Computed values

Task: estimate the MACE-MPA-0 (machine-learned potential) result for the (010) surface plane of Zr₃Ir₂NiZnAl₂ in Amm2, no. 38 (film 6.1 angstroms in thickness).
Answer: surface energy 2.01 J/m²

Q: What does AM05 give for the (100) surface of Mn4RhCo3 in I4/mmm (10.1 Å film) (remark: doubtful: it includes the strain energy of another functional's geometry)?
A: The surface energy is 2.94 J/m².

Task: estimate the PET-OMat-S (machine-learned potential) result for the (100) surface plane of Cu₂SnTe₃ in Imm2, no. 44 (film 4.3 angstroms in thickness).
Answer: surface energy 0.27 J/m²

Q: What does LDA give for the (111) surface of Cu3Zn in Pm-3m (6.3 Å film) (remark: doubtful: it includes the strain energy of another functional's geometry)?
A: The surface energy is 1.61 J/m².

Task: estimate the r2SCAN+D3(BJ) result for the (010) surface plane of CdZn₄Se₄Te in Imm2, no. 44 (film 8.2 angstroms in thickness) (remark: doubtful: it includes the strain energy of another functional's geometry).
Answer: surface energy 0.49 J/m²

Q: What does HSE12s give for the (100) surface plane of La₅Ir₂Zn₅ in C2/m, no. 12 (film 17.2 angstroms in thickness) (remark: doubtful: it includes the strain energy of another functional's geometry)?
A: The surface energy is 0.89 J/m².

Q: What does optB88-vdW give for the (112̄0) surface plane of Cu₃Al₄ in R3̄m, no. 166 (film 4.2 angstroms in thickness) (remark: doubtful: it includes the strain energy of another functional's geometry)?
A: The surface energy is 1.34 J/m².

Task: estimate the r2SCAN result for the (110) surface of MgRuNiGa in F-43m (4.2 Å film).
Answer: surface energy 1.53 J/m²